First-principles data

When a Fe-for-Rh substitution (FeRh) (next to 3 Pt, 6 Rh and 3 Ru) in Ru7Rh2Pt5 (space group P3m1, no. 156) (25% Fe) is calculated with r²SCAN, the density of states within about 0.4 eV of the Fermi level is 1.095 states/eV per atom, the spin polarisation near the Fermi level is -1.02 % and the largest spin moment on one atom is 3.042 μB. When HfCoPtIn (space group R3m) is calculated with optPBE-vdW, the density of states within about 0.4 eV of the Fermi level is 0.518 states/eV per atom and the largest spin moment on one atom is 1.196 μB. When a neutral vacant Co site (VCo) in ZrRuCo2B (space group P4/mmm, no. 123) (30-atom cell) is calculated with r2SCAN+rVV10, the density of states within about 0.4 eV of the Fermi level is 0.372 states/eV per atom, the spin polarisation near the Fermi level is -25.78 %, the net spin moment of the cell is 6.306 μB and the largest spin moment on one atom is 1.065 μB. When a Zr-for-Nb substitution (ZrNb) in NbMoAl6 (space group C2/m, no. 12) (1 in 4) is calculated with r²SCAN, the density of states within about 0.4 eV of the Fermi level is 0.196 states/eV per atom, the spin polarisation near the Fermi level is 30.04 %, the net spin moment of the cell is 2.201 μB and the largest spin moment on one atom is 0.496 μB. When Br substituting for Te in Zr2BTe (space group P63/mmc) (12.5% Br) is calculated with HSE, the density of states within about 0.4 eV of the Fermi level is 0.354 states/eV per atom. We ran LDA+SOC on Cr3Si-type trimolybdenum silicide and found that its density of states within about 0.4 eV of the Fermi level is 0.497 states/eV per atom. When a Ca-for-Mo substitution (CaMo) in molybdenum diarsenide (MoAs2) (space group C2/m, no. 12) (25% Ca) is calculated with GGA-PBEsol, the density of states within about 0.4 eV of the Fermi level is 0.327 states/eV per atom. We ran rMS-RPBEl on a Li-for-Pd substitution (LiPd) (site 2 of 2) in WPd3 (space group I4/mmm, no. 139) (16.7% Li) and found that its density of states within about 0.4 eV of the Fermi level is 0.714 states/eV per atom. When YbCoIn5 (space group P4/mmm, no. 123) is calculated with r2SCAN+SOC (remark: doubtful: the average over energy may be far from the value at the Fermi level itself, and can even change the other way), the density of states within about 0.4 eV of the Fermi level is 1.495 states/eV per atom. We ran r²SCAN on Mo substituting for Hf (site 3 of 4) in Hf7C2N5 (space group I4/mmm) (14.3% Mo) and found that its density of states within about 0.4 eV of the Fermi level is 0.305 states/eV per atom. When SnPb2Se4 (space group Cm, no. 8) is calculated with OFR2, the density of states within about 0.4 eV of the Fermi level is 0.291 states/eV per atom. We ran HSE03 on a neutral Sc-on-Al antisite defect (ScAl) in Sc3RuAl2 (space group P4/mmm, no. 123) (24-atom cell) and found that its density of states within about 0.4 eV of the Fermi level is 0.406 states/eV per atom.